dinickel boride (Ni2B) in I4/mcm, No. 140, Na_Ni center, substituted fraction x = 1/16 / r2SCAN+rVV10 / mean density of states in a window of roughly ±0.4 eV centred on E_F 0.572 states/eV per atom
Ti2Ru3Ga in P4/mmm, No. 123, v_Ti[0] center, calculated in a cell of 24 atoms / r2SCAN+SOC / mean density of states in a window of roughly ±0.4 eV centred on E_F 0.635 states/eV per atom
Nb3Mn2Ru in P4/mmm, No. 123 / HSE12 / mean density of states in a window of roughly ±0.4 eV centred on E_F 0.340 states/eV per atom
TaNbCu2Al2 in Amm2, No. 38, v_Cu[0] center (site 3 of 3), calculated in a cell of 36 atoms / DFT (PBEsol) (remark: doubtful: the average over energy may be far from the value at the Fermi level itself, and can even change the other way) / mean density of states in a window of roughly ±0.4 eV centred on E_F 0.727 states/eV per atom
Sc2IrAl in Fm-3m, No. 225, v_Sc[0] center, calculated in a cell of 32 atoms / hybrid DFT (HSE06) / mean density of states in a window of roughly ±0.4 eV centred on E_F 0.414 states/eV per atom
D022 TaPd3 in I4/mmm, Sc substituting for Ta, 11.1% Sc / r2SCAN+SOC / mean density of states in a window of roughly ±0.4 eV centred on E_F 0.360 states/eV per atom
Sr3In11 in C2/m, No. 12, La_Sr center (12-fold site), substituted fraction x = 1/6 / DFT (r2SCAN) / mean density of states in a window of roughly ±0.4 eV centred on E_F 0.351 states/eV per atom
Bi3S4 in R-3m / r2SCAN+D3(BJ) / mean density of states in a window of roughly ±0.4 eV centred on E_F 0.325 states/eV per atom
Nb4O5 in P4_2/nmc, No. 137 / HISS / mean density of states in a window of roughly ±0.4 eV centred on E_F 0.147 states/eV per atom
Ti9FeAu17 in I4mm, No. 107 / HISS / mean density of states in a window of roughly ±0.4 eV centred on E_F 0.247 states/eV per atom
La2Au4Ga3Sb in P-4m2, No. 115, v_Ga[0] center (5-fold site), calculated in a cell of 30 atoms / DFT (r2SCAN) / mean density of states in a window of roughly ±0.4 eV centred on E_F 0.469 states/eV per atom
Mg5Rh6Sn in C2/m, No. 12, v_Rh[0] center (next to 6 Mg and 2 Sn), calculated in a cell of 36 atoms / HSEsol / mean density of states in a window of roughly ±0.4 eV centred on E_F 0.308 states/eV per atom